First-principles data

Calculations on a Zn atom (bonded to 5 O at 1.97 to 2.42 Å) in amorphous InGaZnO4 (cooled at 3 K/ps) (defect-free, quenched sample 3) with HSE06 on r²SCAN geometries (remark: such values missed their lab check; a learned potential made the glass) yield a quadrupole coupling C_Q of ⁶⁷Zn of 21.0 MHz.
With ωB97X-D3(BJ), we obtain for gaseous AlF(NH2) (name: amidofluoroaluminium) a Al-F distance of 1.664 Å, a Al-N distance of 1.769 Å and a F-Al-N angle of 117 degrees.
Calculations on the gas-phase reaction Si(CH3)3(NHSi(CH3)3) + C6H5OH → Si(CH3)3(OC6H5) + Si(CH3)3(NH2) (second reactant: a molecular model of a phenolic hydroxyl; surface modeled: an oxidised carbon mask, or a resist) with transition-state theory with Eckart tunneling on PW6B95-D3(BJ)//ωB97X-D3(BJ) (remark: not checked against measurements; part of the path wasn't followed, so the barrier may be higher) yield a log10 of the rate constant in cm³ molecule⁻¹ s⁻¹ (100 °C, high-pressure limit) of -27.8, a log10 of the rate constant in cm³ molecule⁻¹ s⁻¹ (200 °C, high-pressure limit) of -25.5, a log10 of the rate constant in cm³ molecule⁻¹ s⁻¹ (300 °C, high-pressure limit) of -23.9 and a log10 of the rate constant in cm³ molecule⁻¹ s⁻¹ (400 °C, high-pressure limit) of -22.9.
Calculations on the reaction RuCpEt(CO)2 → Ru(C5H5)Et(CO)* + CO* (RuCpEt(CO)2 = dicarbonyl(cyclopentadienyl)(ethyl)ruthenium) at a full inhibitor layer of aniline (bound by aniline → C6H6N* + ½ H2; 1.9 per nm²) on bare Ru(0001) (1.57 nm² cell, gas at 10 Pa) with transition-state theory on rev-vdW-DF2//r²SCAN+rVV10 (remark: not checked against measurements; the inhibitors move aside, over an unknown barrier; with estimated vibrations) yield a log10 of the rate constant of the reaction from the adsorbed state in s⁻¹ (250 °C) of 12.2.
Calculations on an O atom (bonded to 1 In, 1 Ga and 2 Zn at 1.94 to 2.14 Å) in a-In–Ga–Zn–O with cation ratio In:Ga:Zn = 1:1:2 (non-defective cell, melt-quench realization 5) with HSE06 on r²SCAN geometries (remark: such values missed their lab check; a learned potential made the glass) yield a quadrupole coupling C_Q of ¹⁷O of 2.93 MHz.
With r2SCAN meta-GGA, we obtain for an H atom (neighbours Ga at 1.94 Å (which has 4 O), Ga at 2.15 Å (4 O); nearest O at 2.29 and 2.37 Å; H at 0.910 Å) at an O vacancy holding two H (charge +1; as H2; the missing O was bonded to 4 Ga; nearest metals Ga at 1.9 Å, Ga at 2.2 Å, Ga at 2.3 Å, Ga at 2.3 Å and Ga at 3.3 Å) in a-InGaO (In:Ga = 1:2) (remark: a learned potential made the glass; this form is never the stable one in HSE06) a net s spin on the atom (in its PAW sphere) of 0.078 electrons.
Calculations on the cyclo-C(CH2CH3)CH2CH2CH2CHCH adsorption structure on Mo(110) with rev-vdW-DF2 (remark: this method missed its lab check) yield a formation energy (against CH4(g) and H2(g)) of 4.89 eV.
Calculations on a surface Ru atom (bonded to 6 Al and 4 Ru, and to O and Si of the adsorbate; 0.2 Å above the adsorbate-free surface's top heavy atom) beside reacted Si(OEt)4 (split into C6H15O3Si (on Al and Ru) and C2H5O (on Al and Ru)) on bare (110) face of RuAl (θ = 1.00 nm⁻²) with r²SCAN on r²SCAN+rVV10 geometries (remark: other products may be lower) yield a Bader charge of Ru (ground state) of -1.49 e and a Bader charge of Ru (with the core hole, counting its charge) of -1.41 e.
With r²SCAN+rVV10, we obtain for a Cl atom (in Cl3Si; bonded to Si, and to Hf of the surface; one of 2 alike) of reacted SiCl4 (split into Cl3Si (on Hf and O) and Cl (on Hf)) on hydroxylated monoclinic HfO2(-111), with 2.3 terminal OH and 2.3 bridging OH per nm² (coverage 0.76 per nm²) (remark: other products may be lower) a bond length Cl-Si of 2.15 Å, a bond length Cl-Hf (to the surface) of 2.76 Å and a height above the adsorbate-free surface's top heavy atom of 0.9 Å.
With DFT (PBEsol), we obtain for the band of the symmetric N-H stretch of hydrogen-bonded NH2 bonded to Si (one mode per cell) at the reacting site after the step N-H* + MoF6 → N-MoF5* + HF on β-Si3N4(0001) surface terminated with 6.0 NH2 and 6.0 NH per nm² (supercell cross-section 1.5 nm²) (remark: not checked against measurements; the product may have lower forms; rough, from few k-points) an infrared intensity (per cell, summed over both in-plane directions) of 330 km/mol.
With DD-PBE0 on HSE06 geometries, we obtain for the Sn–O complex (Sn(Si)–O(i)) in α-quartz SiO2 (charge +1, spin 1/2, about C1 symmetry, nucleus: Si with 4 O at 1.58 to 1.74 Å, 2.32 Å from the atom with the most spin) (remark: the isotropic part lacks core polarization) an isotropic ²⁹Si hyperfine coupling a of 12.2 MHz and an axial ²⁹Si hyperfine coupling b (A∥ = a + 2b) of -0.69 MHz.
Calculations on an O atom (bonded to 1 Ga and 2 Zn; 3.15 Å from the defect) at an O vacancy (charge 0; the missing O was bonded to 1 Ga and 2 Zn; nearest metals Zn at 1.4 Å, Ga at 1.5 Å, Zn at 2.2 Å, Ga at 3.2 Å and Ga at 3.5 Å) in a-GaZnO (Ga:Zn = 1:2) with LAK on r²SCAN geometries (remark: such values missed their lab check; a learned potential made the glass) yield a quadrupole coupling C_Q of ¹⁷O of 4.86 MHz.
Calculations on H3PO4-promoted Si–N hydrolysis of the silicon nitride model cluster Si(NH2)3-NHSiF3 in water (plus 3 explicit H2O, etchant conc. 1 M, proceeding associatively) with r²SCAN-D4/SMD//B3LYP-D4 (remark: this method missed its lab check; probably overstates the barrier, as another protonated group would leave first; ωB97M-V's Si-N barriers are far below those from measured etch rates) yield a Gibbs energy barrier at 25 °C (largest rise from the reactants or any minimum reached first, even off the path) of 114.3 kJ/mol and a log10 of the Eyring rate per bond in s⁻¹ (25 °C, 1 mol/L of etchant) of -7.2.
Calculations on gaseous InMe2(OSiH3) (name: dimethyl(siloxo)indium) with ωB97M-V//ωB97X-D3(BJ) yield a C 2p share of the orbital emptied by vertical ionization of 45 %, a O 2p share of the orbital emptied by vertical ionization of 32 %, a H 1s share of the orbital emptied by vertical ionization of 12 %, a In 5p share of the orbital emptied by vertical ionization of 4 % and a root-mean-square radius of the orbital emptied by vertical ionization of 2.3 Å.
Calculations on Ti(C6H6)(NH2)* → Ti(NH2)* + C6H6* on N/Ti-terminated TiN(100) with RPBE//rev-vdW-DF2 yield an activation barrier from the adsorbed reactant of 1.77 eV.
Calculations on the initial uptake of (benzene)(1,3-cyclohexadiene)ruthenium after the inhibitor (dimethylamino)trimethylsilane (100 Pa; a full layer wherever it stays) on bare Ru(0001) versus methylated amorphous SiO2 (a model of SiOCH), with 2.8 Si-CH3 and 1.4 OH per nm² (precursor at 10 Pa) with transition-state theory on r²SCAN+rVV10 (no better than guessing on published processes) (remark: this method missed its lab check on sticking probabilities; first steps on ideal surfaces, not a film's selectivity; one patch of a glass that a learned potential made; the limits are for a further step that takes 1 s or no time; the slab may have a lower form; this approach missed its lab check on selectivity; uptake on Ru(0001) may be too high; uptake on SiOCH may be too low) yield a lower limit of log10 of the uptake rate on Ru(0001) over that on SiOCH (250 °C) of 17.1, a lower limit of log10 of the uptake rate on Ru(0001) over that on SiOCH (350 °C) of 15.1, a upper limit of log10 of the uptake rate on Ru(0001) over that on SiOCH (250 °C) of 19.8 and a upper limit of log10 of the uptake rate on Ru(0001) over that on SiOCH (350 °C) of 19.5.
With scalar-relativistic r²SCAN, we obtain for an isolated pair of neutral Ne and Cl atoms (lowest electronic state found) a highest occupied orbital energy (0.9 Å apart) of -3.49 eV, a highest occupied orbital energy (1 Å apart) of -3.31 eV, a highest occupied orbital energy (1.1 Å apart) of -3.20 eV, a highest occupied orbital energy (1.2 Å apart) of -3.20 eV, a highest occupied orbital energy (1.3 Å apart) of -3.45 eV and a highest occupied orbital energy (1.4 Å apart) of -4.16 eV.
With PBEsol (partly with r²SCAN force constants) + T-matrix and Boltzmann transport, we obtain for a H interstitial (H(i)) in wurtzite ZnO (+1 charge state, 1 × 10²⁰ defects per cm³, excluding scattering by free carriers, isotropic average) (remark: the same calculation in r2SCAN missed its lab check on dopants that give free carriers; the defect's scattering is probably a little low; rough, as an atom is too loosely held to be harmonic) a lattice thermal conductivity at 300 K (free paths limited by boundaries to 20 nm) of 8.41 W/(m K), a lattice thermal conductivity at 300 K (free paths limited by boundaries to 100 nm) of 14.2 W/(m K) and a lattice thermal conductivity at 300 K (free paths limited by boundaries to 1000 nm) of 20.5 W/(m K).
Calculations on a Pca2_1 ZrO2 (110) slab in vacuum (4 cation layers) (polar axis [001], no adsorbates) with HSE06 on r²SCAN+rVV10 geometries (remark: not checked against measurements; the k-mesh can miss a band edge) yield an ionisation energy (mean of both faces) of 6.69 eV, an electron affinity (mean of both faces) of 1.52 eV and a computed band gap (counting any surface states) of 5.17 eV.
Calculations on the reaction AlH3(N(CH3)3)* → AlH3* + N(CH3)3* on Al-terminated θ-CuAl2(001) precovered with 8.2 Cl per nm² (cell cross-section 1.46 nm^2) with r²SCAN+rVV10//rev-vdW-DF2 (remark: the same calculation in rev-vdW-DF2 missed its lab check on clean surfaces' barriers; the surface itself rearranges; any barrier to entering the layer is left out; no saddle, and the path may rise further) yield an energy of the proposed path's top relative to the gas-phase reactant of -0.80 eV.
Calculations on a gain peak (mostly the antisymmetric stretch of H bonded to two Si) in the infrared difference spectrum (after less before, reacting groups only, field normal to the surface, 20 cm-1 line width) of the step Si2H5* → SiH* + SiH4(g) (at two bonded surface atoms (Si-Si2H5 and Si-H)) on H/Si(110) (H-capped everywhere but the reacting site) (supercell cross-section 1.3 nm²) with r²SCAN+rVV10 (remark: not checked against measurements; this method's intensities are noisy on Si and Ge, and weak ones by twofold or more; the product may have lower forms) yield an infrared intensity gained (per cell, as that of one line of the same height) of 15 km/mol.
Calculations on the Zn-C pair (Zn on Cu's site and interstitial C) in Cu in Fm-3m (108-site supercell) with RPBE on rescaled r²SCAN geometries (remark: not checked against measurements) yield a binding energy (of the most stable configuration found, positive if they attract) of 0.012 eV.
With HSE06 on r²SCAN geometries, we obtain for an O atom (bonded to 2 In and 2 Zn; 2.99 Å from the defect) at interstitial H (charge -1; as a hydroxyl; nearest metals In at 2.6 Å, Zn at 2.7 Å, In at 2.7 Å, In at 2.7 Å and Zn at 2.8 Å) in a-InZnO (In:Zn = 2:1) (remark: such values missed their lab check; a learned potential made the glass; it may ionize in a larger cell; metals trap two of the electrons, and in HSE06 such forms are almost never as stable as charge +1) a quadrupole coupling C_Q of ¹⁷O of -2.19 MHz.
With ωB97M(2)//PBE0-D3(BJ), we obtain for the gas-phase reaction VCl3(hmds) → VCl3 + hmds (hmds: bis(trimethylsilyl)amido) (remark: not checked against measurements) a bond dissociation enthalpy at 298 K of 345.8 kJ/mol.